Relaxed structures from a DFT study of Be on Zn's site in Zn2SnO4 (P4122)

They can include metastable forms and reference structures, such as a clean host or a free molecule. Learned potentials proposed many of the starting structures, and made any amorphous part.

A periodic cell (BeO160Sn40Zn79), relaxed in r2SCAN:
280
Lattice="6.133 12.266 -8.6148 6.133 12.266 8.6148 12.266 -6.133 -8.6148" pbc="T T T"
O 18.372 7.626 -15.292
Zn 16.905 6.127 -14.984
O 16.85 9.303 -13.06
O 16.814 3.193 -12.994
Sn 15.322 4.675 -12.896
O 13.839 6.068 -12.871
O 16.822 6.061 -12.942
O 19.974 9.322 -12.85
Zn 18.406 10.88 -12.929
O 13.853 9.322 -12.846
Zn 16.839 7.701 -11.84
O 15.202 10.673 -10.87
Zn 13.642 -0.005 -10.764
Sn 13.687 3.06 -10.758
O 15.185 4.548 -10.835
O 12.321 4.568 -10.824
Zn 13.638 6.131 -10.766
Sn 13.697 9.197 -10.775
Sn 19.832 9.193 -10.773
O 12.322 10.698 -10.822
O 18.458 10.693 -10.83
Zn 19.775 12.264 -10.77
O 12.317 1.565 -10.712
O 15.19 1.578 -10.682
O 12.324 7.697 -10.716
O 15.192 7.708 -10.687
O 18.457 7.695 -10.715
O 18.462 13.835 -10.717
O 21.333 13.846 -10.682
Zn 10.701 4.579 -9.696
Zn 16.842 4.573 -9.686
Zn 10.697 10.717 -9.699
Zn 16.838 10.712 -9.701
O 13.831 0.076 -8.665
O 13.843 2.929 -8.691
O 13.83 6.193 -8.668
O 7.71 9.065 -8.692
O 13.841 9.059 -8.704
O 13.812 12.326 -8.677
O 19.964 12.326 -8.67
O 19.978 15.196 -8.696
O 10.7 0.075 -8.554
Zn 12.264 1.381 -8.61
Sn 15.337 1.435 -8.613
O 10.7 6.193 -8.559
O 16.832 6.192 -8.562
Zn 12.265 7.511 -8.615
Zn 18.4 7.509 -8.611
Sn 9.201 7.565 -8.615
Sn 15.332 7.566 -8.616
O 10.62 12.329 -8.559
O 16.824 12.326 -8.568
O 7.54 12.385 -8.555
Zn 12.227 13.634 -8.631
Zn 18.394 13.642 -8.62
Sn 15.319 13.697 -8.617
Sn 21.464 13.701 -8.614
O 10.685 2.937 -8.526
O 10.684 9.065 -8.53
O 16.818 9.063 -8.539
O 16.816 15.193 -8.538
Be 12.317 -5.324 -8.16
Zn 13.847 -1.545 -7.549
Zn 7.683 4.572 -7.536
Zn 13.822 4.575 -7.536
Zn 7.684 10.664 -7.499
Zn 13.813 10.706 -7.548
Zn 19.955 10.705 -7.54
Zn 19.957 16.844 -7.544
O 9.38 -4.574 -6.563
Sn 10.875 -3.065 -6.53
Zn 10.89 -0.004 -6.462
O 9.337 1.581 -6.54
O 12.205 1.565 -6.505
O 15.477 1.577 -6.542
Sn 10.832 3.067 -6.456
Zn 10.889 6.13 -6.458
Zn 17.024 6.134 -6.463
O 6.071 7.695 -6.51
O 9.337 7.712 -6.544
O 12.206 7.698 -6.514
O 15.469 7.713 -6.549
O 18.335 7.706 -6.517
Sn 10.834 9.198 -6.459
Sn 16.961 9.207 -6.469
Zn 10.871 12.267 -6.467
Zn 17.02 12.269 -6.464
O 9.332 13.846 -6.536
O 12.2 13.823 -6.523
O 15.467 13.846 -6.55
O 18.338 13.835 -6.52
O 21.6 13.845 -6.543
Sn 10.839 15.333 -6.467
Sn 16.964 15.335 -6.469
Zn 17.025 18.401 -6.461
O 9.35 -1.586 -6.387
O 12.233 -1.573 -6.407
O 15.472 4.549 -6.379
O 9.334 4.556 -6.374
O 12.207 4.566 -6.401
Sn 4.698 9.19 -6.448
O 6.046 10.715 -6.393
O 9.327 10.683 -6.373
O 12.195 10.706 -6.414
O 15.46 10.694 -6.389
O 18.336 10.706 -6.414
O 12.214 16.832 -6.407
O 15.472 16.823 -6.382
O 18.344 16.835 -6.414
O 21.599 16.82 -6.363
Zn 7.691 1.548 -5.386
Zn 13.829 1.553 -5.387
Zn 7.693 7.68 -5.383
Zn 13.829 7.686 -5.389
Zn 7.692 13.813 -5.399
Zn 13.822 13.822 -5.394
Zn 19.952 13.812 -5.385
Zn 19.976 19.947 -5.399
O 10.705 -0.074 -4.361
O 4.545 3.191 -4.377
O 10.689 3.204 -4.385
O 16.83 3.204 -4.392
O 4.554 6.059 -4.354
O 10.698 6.07 -4.358
O 16.834 6.069 -4.376
O 10.685 9.338 -4.391
O 16.808 9.352 -4.407
O 10.69 12.207 -4.364
O 16.823 12.213 -4.37
O 10.692 15.469 -4.394
O 16.822 15.474 -4.397
O 10.703 18.338 -4.356
O 16.833 18.34 -4.362
Sn 9.211 -1.457 -4.328
Zn 6.136 -1.374 -4.311
O 7.711 -0.074 -4.258
O 13.836 -0.063 -4.252
Sn 9.196 4.695 -4.304
Sn 15.339 4.698 -4.307
Zn 6.124 4.751 -4.3
Zn 12.268 4.758 -4.301
O 13.837 6.071 -4.253
Sn 9.195 10.831 -4.301
Sn 15.322 10.837 -4.318
Zn 6.13 10.876 -4.295
Zn 12.26 10.893 -4.308
Zn 18.393 10.891 -4.306
O 7.686 12.205 -4.261
O 13.822 12.211 -4.259
O 19.962 12.207 -4.251
Sn 9.203 16.962 -4.309
Zn 12.267 17.023 -4.308
Sn 15.331 16.965 -4.311
Zn 18.396 17.023 -4.308
O 13.834 18.342 -4.253
O 7.706 3.199 -4.222
O 13.853 3.204 -4.219
O 7.695 6.069 -4.248
O 7.707 9.334 -4.222
O 13.835 9.336 -4.228
O 19.957 9.34 -4.203
O 13.842 15.47 -4.226
O 19.967 15.462 -4.217
Zn 16.856 7.701 -3.256
Zn 4.539 1.549 -3.203
Zn 10.708 1.55 -3.233
Zn 4.57 7.667 -3.217
Zn 10.721 7.69 -3.231
Zn 10.71 13.825 -3.234
Zn 16.84 13.826 -3.237
Zn 10.715 19.96 -3.234
Zn 16.844 19.961 -3.237
Zn 7.511 -0.003 -2.166
Sn 7.555 3.06 -2.154
Sn 13.707 3.069 -2.152
O 2.904 4.542 -2.225
O 9.057 4.55 -2.235
O 6.184 4.562 -2.201
O 12.341 4.575 -2.198
O 15.219 4.559 -2.226
Zn 13.672 6.137 -2.151
O 18.438 7.692 -2.157
Sn 13.698 9.2 -2.155
O 6.193 10.692 -2.204
O 9.055 10.688 -2.235
O 12.32 10.698 -2.209
O 15.178 10.699 -2.249
O 18.436 10.727 -2.213
Zn 13.642 12.265 -2.153
Sn 13.697 15.331 -2.155
O 9.059 16.814 -2.241
O 12.324 16.834 -2.205
O 15.19 16.823 -2.24
Zn 13.643 18.4 -2.153
Sn 13.702 21.468 -2.152
O 6.18 1.557 -2.102
O 9.055 1.572 -2.074
Zn 7.507 6.124 -2.148
O 6.194 7.691 -2.095
O 9.069 7.709 -2.074
O 12.337 7.688 -2.095
O 15.208 7.709 -2.092
Sn 7.567 9.191 -2.149
Sn 19.762 9.187 -2.107
Zn 7.508 12.261 -2.148
O 9.06 13.839 -2.07
O 12.323 13.831 -2.099
O 15.194 13.848 -2.069
O 12.326 19.969 -2.091
O 15.196 19.981 -2.067
O 2.881 1.542 -2.046
Zn 4.551 4.564 -1.077
Zn 10.708 4.577 -1.085
Zn 16.867 4.594 -1.064
Zn 10.707 10.71 -1.077
Zn 16.825 10.735 -1.091
Zn 10.705 16.841 -1.077
O 7.703 2.924 -0.087
O 1.615 2.983 -0.072
O 7.719 6.191 -0.054
O 13.942 6.199 -0.052
O 13.854 9.041 -0.089
O 7.721 9.053 -0.082
O 7.698 12.323 -0.053
O 13.833 12.325 -0.052
O 7.708 15.193 -0.087
O 13.839 15.195 -0.083
Sn 3.001 1.464 0.016
O 10.732 6.197 0.049
Zn 6.144 7.499 0.005
Zn 12.32 7.499 0.013
Sn 9.223 7.565 -0.006
Sn 15.432 7.597 -0.045
Zn 12.265 13.641 0.004
Sn 9.197 13.7 0.005
Sn 15.33 13.705 0.003
O 13.832 18.459 -0.05
Zn 12.264 19.772 0.004
O 4.556 2.916 0.084
O 4.569 6.189 0.052
O 17.034 6.267 0.069
O 4.561 9.058 0.082
O 10.7 9.062 0.084
O 16.766 9.147 0.069
O 10.697 12.325 0.056
O 10.684 15.196 0.09
O 10.697 18.46 0.057
O 10.683 21.345 0.095
Zn 7.69 4.569 1.067
Zn 7.697 10.703 1.075
Zn 13.832 10.694 1.064
O 6.079 7.696 2.1
O 9.352 7.706 2.068
O 12.22 7.696 2.099
O 9.329 13.841 2.076
O 12.202 13.829 2.103
O 3.219 4.561 2.241
Zn 4.759 6.133 2.154
Sn 4.705 9.198 2.151
Sn 10.842 9.201 2.152
O 6.076 10.697 2.2
O 9.343 10.683 2.24
O 12.215 10.699 2.206
Zn 10.885 12.263 2.157
Sn 10.823 15.326 2.166
O 9.33 16.816 2.248
O 12.199 16.828 2.214
Zn 10.875 18.388 2.161
Zn 7.702 7.688 3.223
Zn 7.675 13.837 3.25
O 10.691 9.341 4.226
Sn 9.197 10.837 4.313
Zn 6.137 10.89 4.299
O 7.696 12.199 4.345
O 10.699 12.206 4.262
Sn 9.183 16.944 4.327
O 7.716 9.333 4.393
O 6.198 10.7 6.41
O 9.04 10.706 6.391
Zn 7.439 12.308 6.455

A periodic cell (BeO160Sn40Zn79, charge +2), relaxed in r2SCAN:
280
Lattice="6.133 12.266 -8.6148 6.133 12.266 8.6148 12.266 -6.133 -8.6148" pbc="T T T"
O 18.392 7.677 -15.289
Zn 17.048 6.196 -14.889
O 16.845 9.302 -13.052
O 16.837 3.209 -13.007
Sn 15.341 4.687 -12.905
O 13.861 6.076 -12.889
O 16.853 6.07 -12.909
O 13.877 9.311 -12.854
Zn 18.404 10.895 -12.909
O 19.978 9.327 -12.847
Zn 16.85 7.712 -11.802
O 15.211 10.668 -10.859
Zn 13.628 -0.004 -10.758
Sn 13.697 3.059 -10.773
O 15.195 4.545 -10.846
O 12.331 4.565 -10.836
Zn 13.644 6.127 -10.768
Sn 13.712 9.186 -10.777
Sn 19.843 9.198 -10.765
O 12.344 10.69 -10.833
O 18.462 10.692 -10.829
Zn 19.776 12.261 -10.771
O 12.322 1.56 -10.719
O 15.19 1.566 -10.687
O 12.334 7.693 -10.719
O 15.199 7.698 -10.682
O 18.473 7.698 -10.707
O 18.463 13.829 -10.716
O 21.35 13.866 -10.676
Zn 10.707 4.588 -9.702
Zn 16.845 4.569 -9.687
Zn 10.746 10.678 -9.692
Zn 16.846 10.71 -9.692
O 13.834 0.042 -8.673
O 13.84 2.914 -8.701
O 13.834 6.186 -8.67
O 7.72 9.065 -8.704
O 13.845 9.054 -8.703
O 13.847 12.319 -8.679
O 19.959 12.32 -8.67
O 20 15.212 -8.702
Zn 12.272 1.413 -8.604
Sn 15.338 1.428 -8.618
O 10.708 6.192 -8.554
O 16.836 6.191 -8.565
Zn 12.272 7.505 -8.615
Zn 18.405 7.507 -8.612
Sn 9.209 7.557 -8.602
Sn 15.332 7.561 -8.611
O 10.716 12.306 -8.572
O 16.841 12.324 -8.561
Zn 12.295 13.63 -8.608
Zn 18.398 13.643 -8.617
Sn 15.344 13.701 -8.619
Sn 21.455 13.685 -8.602
O 10.702 0.136 -8.54
O 10.687 2.965 -8.518
O 10.692 9.055 -8.527
O 16.824 9.056 -8.539
O 7.662 12.413 -8.541
O 16.835 15.198 -8.544
Be 12.718 -4.798 -8.199
Zn 13.812 4.567 -7.551
Zn 13.821 10.7 -7.552
Zn 20.007 16.876 -7.556
Zn 13.824 -1.542 -7.522
Zn 7.677 4.583 -7.51
Zn 7.706 10.683 -7.523
Zn 19.949 10.699 -7.537
O 9.486 -4.629 -6.647
O 15.488 13.856 -6.551
Sn 10.868 -3.015 -6.503
O 9.332 1.603 -6.528
O 12.207 1.58 -6.506
O 15.48 1.568 -6.548
Zn 10.892 6.135 -6.455
Zn 17.031 6.12 -6.492
O 6.068 7.719 -6.508
O 9.338 7.719 -6.538
O 12.206 7.701 -6.514
O 15.475 7.709 -6.541
O 18.337 7.698 -6.506
Sn 4.706 9.222 -6.463
Sn 10.837 9.202 -6.457
Sn 16.965 9.203 -6.477
O 6.039 10.767 -6.46
Zn 10.903 12.27 -6.45
Zn 17.031 12.276 -6.459
O 9.354 13.849 -6.545
O 12.211 13.839 -6.535
O 18.354 13.835 -6.517
O 21.608 13.867 -6.536
Sn 10.848 15.343 -6.462
Sn 16.99 15.348 -6.476
Zn 17.047 18.411 -6.467
O 9.333 -1.568 -6.355
O 12.233 -1.541 -6.39
Zn 10.87 0.032 -6.447
Sn 10.835 3.085 -6.448
O 15.475 4.537 -6.406
O 6.05 4.582 -6.381
O 9.334 4.569 -6.365
O 12.217 4.576 -6.391
O 9.339 10.692 -6.379
O 12.206 10.707 -6.416
O 15.472 10.692 -6.39
O 18.34 10.698 -6.393
O 12.218 16.838 -6.422
O 15.494 16.833 -6.389
O 18.378 16.848 -6.438
O 21.657 16.88 -6.386
Zn 13.829 1.55 -5.394
Zn 7.684 1.562 -5.369
Zn 7.696 7.687 -5.381
Zn 13.82 7.693 -5.397
Zn 7.74 13.821 -5.362
Zn 13.837 13.846 -5.402
Zn 19.956 13.8 -5.373
Zn 20.001 19.946 -5.412
O 10.708 -0.064 -4.355
O 4.518 3.187 -4.358
O 10.693 3.219 -4.377
O 16.83 3.201 -4.392
Sn 15.317 4.678 -4.356
O 16.835 6.039 -4.391
O 10.699 6.078 -4.354
O 10.689 9.349 -4.39
O 16.806 9.345 -4.4
O 10.683 12.225 -4.371
O 16.831 12.205 -4.355
O 10.694 15.473 -4.398
O 16.841 15.483 -4.405
O 10.707 18.327 -4.38
O 16.854 18.344 -4.376
Zn 6.144 -1.378 -4.31
Sn 9.211 -1.441 -4.304
O 13.845 -0.059 -4.25
Sn 9.194 4.705 -4.3
Zn 6.122 4.767 -4.291
Zn 12.259 4.771 -4.292
O 4.528 6.05 -4.327
Sn 9.198 10.836 -4.307
Zn 6.145 10.853 -4.271
Zn 12.253 10.92 -4.32
Sn 15.309 10.855 -4.332
Zn 18.378 10.873 -4.298
O 7.681 12.202 -4.271
O 13.817 12.233 -4.273
Sn 9.203 16.959 -4.311
Zn 12.282 17.023 -4.317
Sn 15.346 16.974 -4.317
Zn 18.415 17.023 -4.324
O 13.844 18.348 -4.255
O 7.706 -0.064 -4.243
O 7.699 3.213 -4.214
O 13.841 3.199 -4.223
O 7.693 6.08 -4.246
O 13.85 6.08 -4.248
O 7.702 9.346 -4.227
O 13.827 9.352 -4.243
O 19.947 12.176 -4.227
O 13.849 15.485 -4.233
O 19.992 15.463 -4.233
O 19.902 9.269 -4.121
Zn 16.667 7.675 -3.389
Zn 10.713 19.925 -3.259
Zn 4.563 1.547 -3.216
Zn 10.707 1.564 -3.236
Zn 4.579 7.68 -3.218
Zn 10.716 7.697 -3.237
Zn 10.713 13.833 -3.227
Zn 16.839 13.84 -3.242
Zn 16.861 19.956 -3.243
O 15.217 4.551 -2.267
O 15.152 10.727 -2.267
Zn 7.515 0.002 -2.157
Sn 13.693 3.062 -2.156
O 2.881 4.501 -2.175
O 6.191 4.572 -2.201
O 9.062 4.558 -2.23
O 12.36 4.593 -2.188
Zn 13.674 6.154 -2.152
Sn 13.643 9.245 -2.181
O 6.202 10.694 -2.191
O 9.054 10.699 -2.241
O 12.293 10.744 -2.225
O 18.417 10.671 -2.179
Zn 13.648 12.299 -2.158
Sn 13.7 15.349 -2.159
O 9.063 16.825 -2.241
O 12.321 16.845 -2.212
O 15.197 16.834 -2.247
Zn 13.645 18.392 -2.152
Sn 13.747 21.426 -2.169
O 6.172 1.569 -2.083
O 9.057 1.578 -2.074
Sn 7.562 3.067 -2.149
Zn 7.525 6.136 -2.148
O 6.2 7.697 -2.097
O 9.077 7.718 -2.075
O 12.333 7.7 -2.093
O 15.171 7.772 -2.131
Sn 7.577 9.195 -2.144
Sn 19.764 9.191 -2.055
Zn 7.516 12.264 -2.145
O 9.065 13.844 -2.066
O 12.325 13.852 -2.098
O 15.198 13.868 -2.066
O 12.318 19.98 -2.094
O 15.216 19.958 -2.065
O 2.822 1.548 -2.037
O 18.168 7.514 -1.952
Zn 16.87 4.188 -1.363
Zn 4.58 4.592 -1.083
Zn 10.713 4.587 -1.083
Zn 10.693 10.728 -1.072
Zn 16.773 10.863 -1.108
Zn 10.709 16.843 -1.072
O 17.601 7.04 -0.639
O 7.71 2.923 -0.081
O 7.739 6.198 -0.054
O 14.085 6.239 -0.081
Sn 15.448 7.763 -0.108
O 7.733 9.053 -0.079
O 13.832 9.093 -0.108
O 13.838 12.355 -0.052
O 7.709 15.195 -0.08
O 13.829 15.223 -0.082
Sn 3.124 1.419 0.011
O 1.4 2.75 -0.009
O 10.77 6.214 0.042
Zn 6.156 7.5 0.002
Zn 12.351 7.517 0.007
Sn 9.244 7.572 -0.008
O 7.704 12.326 -0.047
Sn 9.199 13.705 0.01
Zn 12.261 13.665 0.004
Sn 15.321 13.751 0.013
O 13.834 18.459 -0.047
Zn 12.278 19.753 0.016
O 4.517 2.944 0.076
O 4.576 6.192 0.052
O 4.563 9.051 0.078
O 10.709 9.081 0.084
O 16.678 9.352 0.116
O 10.702 12.339 0.064
O 10.677 15.208 0.102
O 10.696 18.458 0.078
O 10.688 21.324 0.082
Zn 7.713 4.579 1.07
Zn 7.709 10.701 1.068
Zn 13.836 10.746 1.081
Zn 4.766 6.136 2.146
O 6.091 7.695 2.097
O 9.375 7.71 2.067
O 12.258 7.712 2.077
Sn 4.714 9.189 2.143
Sn 10.854 9.209 2.149
O 9.327 13.845 2.087
O 12.198 13.847 2.116
O 3.2 4.54 2.226
O 6.087 10.692 2.202
O 9.346 10.698 2.246
O 12.22 10.714 2.216
Zn 10.893 12.274 2.158
Sn 10.817 15.339 2.173
Zn 10.861 18.411 2.192
O 9.3 16.805 2.283
Zn 7.715 7.683 3.212
Zn 7.684 13.805 3.236
O 10.703 9.344 4.224
Sn 9.208 10.838 4.31
Zn 6.159 10.881 4.276
O 10.698 12.211 4.273
O 7.734 9.335 4.386
O 7.693 12.216 4.421
Sn 9.167 16.923 4.354
O 6.247 10.681 6.398
O 9.069 10.692 6.399
Zn 7.553 12.208 6.538

A periodic cell (BeO64Sn16Zn31, charge +2), relaxed in r2SCAN with forces of up to 0.19 eV/Å left:
112
Lattice="6.133 6.133 -8.6148 6.133 -6.133 -8.6148 -6.133 6.133 -8.6148" pbc="T T T"
O 6.009 4.636 -23.64
O 4.514 3.185 -21.592
O 4.524 6.057 -21.623
O 7.659 3.206 -21.459
Sn 3.033 4.644 -21.479
Zn 6.093 4.763 -21.531
Sn 7.508 3.067 -19.39
O 2.843 4.494 -19.387
O 6.132 4.568 -19.44
O 6.154 1.544 -19.309
O 9.036 1.579 -19.335
O 2.953 7.696 -19.314
O 2.843 1.597 -19.195
Zn 4.539 4.553 -18.275
O 7.777 0.062 -17.269
Sn 9.233 1.482 -17.293
O 7.631 2.895 -17.324
O 1.571 6.215 -17.275
O 1.589 9.064 -17.324
O 4.561 0.018 -17.153
O 10.87 0.159 -17.198
Sn 3.037 1.331 -17.158
Zn 6.144 1.346 -17.222
O 4.565 6.179 -17.17
Zn 0.004 7.558 -17.223
Sn 3.088 7.577 -17.238
O 4.432 2.899 -17.123
O 1.403 2.871 -16.958
O 0.349 2.048 -16.252
Zn 7.683 4.575 -16.205
Zn 1.522 10.669 -16.13
Zn 1.601 4.768 -16.002
O 9.511 1.563 -15.202
O 3.207 7.694 -15.159
Zn 10.689 -0.094 -15.114
O 3.254 1.524 -15.119
O 6.117 1.552 -15.129
Sn 4.739 3.062 -15.084
Zn 4.779 6.133 -15.072
O -0.056 7.736 -15.12
Sn -1.452 9.203 -15.051
O 6.07 -1.584 -14.996
O 9.288 -1.598 -14.961
Zn 4.809 -0.017 -15.034
O 3.244 4.562 -14.957
O 6.094 4.562 -15.027
O -0.061 4.65 -15.016
Zn -1.416 6.208 -15.042
Zn 7.747 1.524 -13.996
Zn 1.567 7.688 -13.993
Zn 1.941 1.569 -13.722
O -1.503 3.166 -13.162
O 4.551 -2.945 -12.981
O 4.557 3.188 -13.016
Sn -3.038 4.656 -12.953
O -1.579 6.073 -12.95
Sn 3.039 -1.474 -12.924
Zn 6.108 -1.389 -12.902
O 1.537 -0.073 -12.885
O 4.53 -0.073 -12.949
O 7.694 -0.09 -12.854
O 7.755 3.171 -12.859
Sn 3.114 4.728 -12.888
Zn 6.165 4.74 -12.939
Zn 0.001 4.768 -12.922
O 1.583 6.065 -12.874
O 4.62 6.083 -12.944
O 7.655 -2.978 -12.772
O 1.603 3.229 -12.831
Zn -1.541 1.564 -11.898
Zn 4.596 1.561 -11.822
Zn -1.599 7.681 -11.807
O 2.849 -1.552 -10.873
O -3.167 4.526 -10.878
O 6.155 -1.578 -10.784
Zn 1.342 -0.006 -10.752
Sn 7.592 3.042 -10.784
O 0.062 4.575 -10.832
O 2.946 4.569 -10.83
O 6.221 4.551 -10.841
Zn 1.374 6.14 -10.773
Sn 7.461 -3.106 -10.724
Zn 7.502 -0.011 -10.745
O 0.059 1.578 -10.74
O 2.926 1.596 -10.694
O 6.207 1.558 -10.711
Sn 1.434 3.08 -10.748
O 6.15 -4.641 -10.454
Zn 4.485 -1.419 -9.747
Zn -1.543 4.536 -9.687
Zn 4.605 4.562 -9.705
Be 6.145 -5.24 -8.863
O 1.571 0.077 -8.681
O 1.56 2.935 -8.694
O -4.688 6.169 -8.702
O 4.29 -2.995 -8.616
O 4.57 0.127 -8.551
Zn -0.005 1.37 -8.615
Sn 3.055 1.472 -8.613
O -1.561 2.917 -8.519
O 4.546 2.974 -8.508
Zn 1.53 4.566 -7.54
Sn 4.704 -2.926 -6.653
O -0.053 1.559 -6.508
O 3.195 1.592 -6.537
O 3.183 -1.529 -6.401
Sn -1.438 3.046 -6.447
O -2.948 4.536 -6.374
Zn 1.554 1.538 -5.382
O 1.598 -0.077 -4.245
Zn -1.549 1.551 -3.193
Zn 1.449 -0.045 -2.213

A periodic cell (BeO64Sn16Zn31, charge +2), relaxed in HSE06 with forces of up to 0.25 eV/Å left:
112
Lattice="6.133 6.133 -8.6148 6.133 -6.133 -8.6148 -6.133 6.133 -8.6148" pbc="T T T"
O 5.984 4.635 -23.67
Zn 4.731 6.198 -23.471
O 4.509 3.193 -21.6
O 7.668 3.218 -21.463
Sn 3.017 4.631 -21.459
Zn 6.11 4.744 -21.512
O 4.513 6.032 -21.495
Sn 7.504 3.095 -19.407
O 2.867 4.489 -19.396
O 6.158 4.586 -19.433
O 2.82 1.538 -19.25
O 6.184 1.559 -19.318
O 9.029 1.639 -19.35
O 2.929 7.678 -19.27
Zn 4.559 4.591 -18.28
O 7.96 0.109 -17.311
Sn 9.302 1.641 -17.333
O 7.682 2.942 -17.349
O 1.555 6.186 -17.27
O 1.57 9.056 -17.325
O 4.624 0.057 -17.193
Zn 6.232 1.345 -17.217
Sn 3.139 1.41 -17.215
O 1.41 2.739 -17.241
O 4.549 6.207 -17.167
Zn -0.002 7.533 -17.199
Sn 3.051 7.562 -17.204
O 1.539 0.154 -17.142
O 4.52 2.93 -17.137
Be 0.457 1.344 -16.811
Zn 1.535 4.571 -16.142
Zn 1.529 10.684 -16.128
O -0.031 1.55 -15.289
O 9.473 1.502 -15.266
O 3.249 1.56 -15.161
O 6.111 1.556 -15.153
O 3.191 7.721 -15.158
Zn 4.783 -0.013 -15.059
Sn -1.419 3.117 -15.107
Sn 4.727 3.054 -15.08
Zn 4.761 6.121 -15.098
Zn -1.416 6.163 -15.057
O -0.103 7.745 -15.112
Sn -1.476 9.228 -15.056
O 3.196 -1.585 -14.998
O 3.195 4.503 -15.025
O -0.063 4.591 -15.004
O 6.076 4.551 -15.031
O 9.323 -1.552 -14.927
Zn 7.721 1.505 -14.006
Zn 1.597 1.553 -14.003
Zn 1.532 7.687 -14.007
O 4.524 -2.934 -13.031
O 4.556 -0.104 -12.973
O -1.574 3.17 -13.048
O 4.558 3.188 -13.022
Sn 3.048 4.66 -12.986
O 4.551 6.02 -13.013
O -1.591 6.056 -12.95
Sn 3.033 -1.443 -12.946
Zn 6.115 -1.429 -12.91
O 1.541 -0.066 -12.904
Sn -3.07 4.674 -12.913
Zn 6.147 4.735 -12.947
Zn -0.009 4.769 -12.909
O 1.586 6.059 -12.876
O 7.691 -0.109 -12.847
O 1.574 3.188 -12.848
O 7.754 3.152 -12.837
O 7.64 -3.006 -12.717
Zn 4.397 7.66 -12.001
Zn 4.574 1.521 -11.87
Zn -1.557 1.565 -11.81
Zn -1.58 7.67 -11.83
O 2.87 -1.553 -10.895
O 2.949 4.537 -10.912
O 6.157 -1.615 -10.784
Zn 1.378 0.009 -10.771
Sn 7.609 3.012 -10.784
Sn 1.437 3.061 -10.782
O -3.195 4.527 -10.841
O 6.25 4.523 -10.835
O 0.102 4.579 -10.82
Zn 1.42 6.148 -10.776
Sn 7.503 -3.088 -10.658
Zn 7.479 -0.023 -10.742
O 0.074 1.576 -10.714
O 2.944 1.613 -10.668
O 6.187 1.569 -10.709
O 5.908 -4.745 -10.557
Zn 4.597 4.2 -9.975
Zn 4.5 -1.414 -9.721
Zn -1.521 4.546 -9.69
O 5.352 -5.18 -9.272
O 1.564 0.09 -8.668
O 1.58 2.966 -8.721
Zn -0.014 1.391 -8.617
Sn 3.031 1.473 -8.593
O 4.369 -2.903 -8.473
O 4.545 0.149 -8.539
O -1.592 2.914 -8.526
O 4.514 2.972 -8.503
Zn 1.571 -1.537 -7.549
Zn 1.589 4.608 -7.545
O -0.08 1.57 -6.505
O 3.171 1.623 -6.532
Sn -1.442 3.068 -6.479
O -0.053 4.553 -6.417
O 3.183 -1.568 -6.333
Zn 1.527 1.522 -5.357
O 1.558 -0.085 -4.189
Zn 1.418 -0.075 -2.066

A periodic cell (BeO64Sn16Zn31), relaxed in HSE06 with forces of up to 0.16 eV/Å left:
112
Lattice="6.133 6.133 -8.6148 6.133 -6.133 -8.6148 -6.133 6.133 -8.6148" pbc="T T T"
O 6.03 4.578 -23.62
Zn 4.632 6.127 -23.594
O 4.533 3.187 -21.606
O 4.54 6.052 -21.551
Sn 3.043 4.663 -21.494
Zn 6.121 4.743 -21.517
O 7.707 3.206 -21.443
O 2.903 4.537 -19.453
Sn 7.564 3.068 -19.379
O 6.197 4.56 -19.426
O 2.883 1.55 -19.268
O 6.206 1.561 -19.328
O 9.073 1.588 -19.31
O 2.934 7.731 -19.288
Zn 4.56 4.572 -18.299
O 7.798 0.084 -17.284
Sn 9.288 1.475 -17.27
O 7.725 2.918 -17.329
O 1.63 2.988 -17.315
O 1.572 6.233 -17.278
O 1.585 9.085 -17.327
O 1.409 0.141 -17.17
O 4.505 0.087 -17.186
O 10.892 0.152 -17.168
Zn 6.15 1.37 -17.231
Sn 3.013 1.474 -17.218
O 4.559 6.214 -17.183
Sn 3.07 7.588 -17.229
O 4.557 2.922 -17.141
Be 0.045 0.827 -16.779
Zn 1.579 4.595 -16.168
Zn 1.538 10.676 -16.118
O -0.04 1.504 -15.291
O 3.204 1.591 -15.167
O 9.381 1.567 -15.188
O 3.198 7.734 -15.172
Zn 4.732 0.011 -15.085
O 6.071 1.564 -15.14
Sn -1.402 3.072 -15.141
Sn 4.709 3.069 -15.091
Zn -1.381 6.132 -15.079
Zn 4.757 6.136 -15.085
O -0.076 7.715 -15.121
Sn -1.45 9.201 -15.055
O 3.188 -1.576 -14.99
O 9.327 -1.575 -14.958
O -0.047 4.555 -15.03
O 3.221 4.551 -14.987
O 6.075 4.559 -15.044
Zn 7.704 1.545 -14.018
Zn 1.56 1.55 -14.021
Zn 1.555 7.685 -13.995
O -1.551 3.177 -13.065
O 4.534 -2.91 -13.033
O 4.546 -0.062 -12.982
O 4.564 3.202 -13.027
O -1.564 6.053 -12.97
O 4.566 6.059 -12.993
Sn 3.051 -1.43 -12.927
Zn 6.125 -1.374 -12.924
O 1.553 -0.062 -12.886
O 7.707 -0.069 -12.874
Sn -3.053 4.679 -12.937
Zn 0.009 4.746 -12.929
Sn 3.081 4.689 -12.931
Zn 6.146 4.753 -12.946
O 1.584 6.055 -12.874
O 7.694 -2.928 -12.811
O 1.592 3.194 -12.839
O 7.737 3.191 -12.844
Zn -1.552 1.567 -11.837
Zn 4.586 1.561 -11.849
Zn -1.582 7.665 -11.812
O 2.906 -1.566 -10.873
O -3.202 4.558 -10.871
O 2.955 4.553 -10.864
O 6.189 -4.563 -10.799
O 6.181 -1.541 -10.823
Zn 1.381 0.003 -10.764
Zn 7.513 0.003 -10.763
Sn 1.453 3.071 -10.77
Sn 7.584 3.078 -10.781
O 0.088 4.567 -10.817
O 6.218 4.569 -10.83
Zn 1.41 6.139 -10.771
Sn 7.497 -3.075 -10.722
O 0.08 1.582 -10.719
O 2.938 1.595 -10.675
O 6.211 1.59 -10.719
Zn 4.558 -1.515 -9.701
Zn -1.555 4.595 -9.702
Zn 4.613 4.604 -9.69
O 1.58 0.084 -8.664
O 1.585 2.948 -8.707
O 4.561 0.106 -8.561
Zn 0.003 1.389 -8.615
Zn 6.133 1.408 -8.616
Sn 3.064 1.463 -8.612
O 4.48 -3.107 -8.534
O -1.585 2.945 -8.531
O 4.544 2.968 -8.509
Zn 1.576 -1.56 -7.552
Zn 1.556 4.595 -7.536
O 3.198 1.6 -6.552
O -0.075 1.585 -6.514
Sn -1.443 3.076 -6.472
O 3.223 -1.584 -6.376
O -0.082 4.577 -6.428
Zn 1.546 1.562 -5.369
O 1.586 -0.087 -4.286
Zn -1.542 1.565 -3.262
Zn 1.317 0.048 -2.18
